Calculated properties

[DFT-PBEsol] Sc2Ti2ReIn (P4/mmm, #123), (103)-oriented surface: vacuum work function = 4.14 eV
[DFT-PBEsol] zinc orthophosphate (R-3m, #166): bulk modulus K = 158 GPa